Computed values

[PET-OMat-S (machine-learned potential)] ordered W0.5Mo0.5S2 (P-3m1) (remark: doubtful: it includes the strain energy of another functional's geometry): energy of formation = -0.83 eV/atom
[r2SCAN meta-GGA] KCdLuH6 (P3m1): energy of formation = -0.09 eV/atom
[r2SCAN meta-GGA] IrCu (Pm-3m) (remark: doubtful: it includes the strain energy of another functional's geometry): energy of formation = 0.29 eV/atom
[DFT-LDA] NbO8W3 (P2/m) (remark: doubtful: it includes the strain energy of another functional's geometry): energy of formation = -2.39 eV/atom
[PBE+D3(BJ)] MoSSe3W (P3m1): energy of formation = -0.72 eV/atom
[DFT (PBE)] Ba2O6PbZr (P4/mmm): energy of formation = -2.48 eV/atom
[DFT (PBEsol)] CoMgO2 (Cm) (remark: not the ground state; doubtful: it includes the strain energy of another functional's geometry): energy of formation = -1.63 eV/atom
[MACE-MPA-0 (machine-learned potential)] Cr2AlTaSe6 (R3): energy of formation = -0.61 eV/atom
[PET-OMat-S (machine-learned potential)] Cs4PdNiBi4 (C2/m): energy of formation = -0.29 eV/atom
[DFT (PBEsol)] GeMgO4Zn2 (Ima2): energy of formation = -1.53 eV/atom
[WC] AlInO3 (R-3): energy of formation = -2.32 eV/atom
[r2SCAN meta-GGA] GaAlAsP (I212121): energy of formation = -0.58 eV/atom